Simulation summary

Formula  Space group  Case  Method  Remark  Result  measured
orthorhombic TbInF4  Pmc21  -  DFT (r2SCAN)  4f moments left out  net magnetization 0.00 Bohr magnetons per atom  -
trigonal Na5Ca2SF2  P-3m1  -  DFT (r2SCAN)  -  density ρ 1.59 g/cm³; energy relative to competing phases 91 meV/atom; Fermi-level density of states 0.27 per eV per atom  -
trigonal molybdenum(IV) selenide (MoSe2)  P31m  -  r2SCAN+rVV10  -  density ρ 6.64 g/cm³; energy relative to competing phases 173 meV/atom; cohesive energy 4.38 eV/atom  MoSe2 (P63/mmc): cohesive energy = 4.55 eV per atom (heats of formation); MoSe2 (hexagonal, P63/mmc): density = 6.9 g/cm³ (298 K)
orthorhombic Nb2O3N  Imm2  -  DFT (r2SCAN)  -  absolute reflectance anisotropy between polarizations at 633 nm 31 points; imaginary part of the interband dielectric function averaged over 800–2500 nm 6.9; mean absorption cross section per unit volume of a small sphere in water at wavelengths from 700 to 1350 nm 15.3 μm² per μm³; mean absorption cross section per unit volume of a small sphere in water at wavelengths from 400 to 700 nm 9.0 μm² per μm³  -
tetragonal indium(II) oxide (InO)  I4/mmm  -  hybrid DFT (HSE06)  -  computed E_gap 1.72 eV  -
HgS2  Pa-3  -  DFT (r2SCAN)  -  E_form -0.02 eV/atom  -
CdI2-type germanium(IV) sulfide  -  -  HSE06+D3  -  ω_max(Γ) in HSE06 without LO-TO splitting 417 cm⁻¹; fraction of the total IR intensity in the strongest line (HSE06) 94 %; IR intensity of the strongest mode (HSE06) 1391 km/mol per formula unit; ΣI_IR/V (all modes, HSE06) 26.37 km/mol per Å³; position of the strongest IR peak (HSE06) 233 cm⁻¹  -
cubic LuYCo4  F-43m  -  DFT (r2SCAN)  -  net magnetization 0.69 Bohr magnetons per atom  -
CsCl-type MnRh  -  -  DFT (r2SCAN)  -  density ρ 9.36 g/cm³; energy relative to competing phases -92 meV/atom; cohesive energy 4.74 eV/atom; Fermi-level density of states 0.81 per eV per atom  -
triclinic Tl2PdAs4Se8  P-1  (010) face  r2SCAN+rVV10  -  specific surface energy 0.33 J m⁻²  -
orthorhombic GePS  P2221  -  DFT (r2SCAN)  -  mean atomic volume 24.2 Å³/atom  -
rhombohedral PtSnS  R3  temperature: 300  DFT (r2SCAN)  -  lattice thermal conductivity along [001] at 300 K obtained by solving the BTE with r2SCAN force constants 7.33 W m⁻¹ K⁻¹  -
tetragonal MgRhIn  I4mm  -  DFT (r2SCAN)  -  max. atomic moment 0.34 μB; magnetization 0.08 T; abs(P(EF)) 14 %; E(lowest non-FM order) − E(FM) 9 meV per magnetic atom  -
rhombohedral La2CuFeO6  R-3  (10-14) face  DFT (r2SCAN)  -  specific surface energy 1.07 J m⁻²  -
trigonal Sr3Ca6Sn2GeS12  P3m1  -  hybrid DFT (HSE06)  -  computed E_gap 1.38 eV  -
tetragonal tin(IV) selenide (SnSe2)  I-42d  temperature: 900, bands: hse06, carriers: holes, doping: 19  r2SCAN's bands fitted to HSE06's (with spin-orbit coupling)  -  HSE06+SOC band gap of the bands used 2.18 eV  -
half-Heusler TaIrGe  -  -  hybrid DFT (HSE06)  -  HSE06 conduction-band complexity factor 3.2; HSE06 conduction-band effective mass in the light-mass direction 0.30 m_e; HSE06 electron effective mass along the heaviest direction 0.30 m_e; minimum vertical separation between the two lowest conduction bands near the CBM (HSE06) 0.95 eV; assured HSE06 conduction-band complexity factor 3.2; assured DOS mass md* for electrons from HSE06 0.64 m_e  -
orthorhombic BeGaBO4  I212121  -  DFT (r2SCAN)  -  largest eigenvalue of κ_lat (r2SCAN, phonon BTE, T = 300 K) 34.46 W m⁻¹ K⁻¹; lattice heat conductivity over linear thermal expansivity (λ_lat/α) at 300 K with the r2SCAN functional 9.85 MW/m  -
cubic HgPtSe  F-43m  (211) face  r2SCAN+rVV10  perhaps lowered by a distortion  specific surface energy 0.28 J m⁻²  -
monoclinic K2Mg4Bi2TeSe  P21  (102) face  r2SCAN+rVV10  -  specific surface energy 0.39 J m⁻²  -
La5Sb3  P63/mcm  wavelength: 555, thickness: 10  DFT (r2SCAN)  -  lowest of the three principal plasma energies 1.83 eV; ratio of the two largest principal plasma energies (smaller/larger) 0.57; reflectance at 555 nm 35 %; negative of the ratio of the real to the imaginary part of the permittivity at 555 nm 0.00; CIELAB lightness 66; red–green coordinate a* 2  -
rock-salt lanthanum monotelluride  Fm-3m  -  DFT (r2SCAN)  -  E_form -1.84 eV/atom  formation enthalpy = -279.2 kJ/mol (298 K, Knudsen effusion mass spectrometry)
tetragonal AgScSe2  I41/amd  -  hybrid DFT (HSE06)  -  computed minimum direct energy gap 2.05 eV  -
tetragonal NdPaO4  I41/amd  -  r2SCANh  without LO-TO splitting  ω_max(Γ) 652 cm⁻¹  -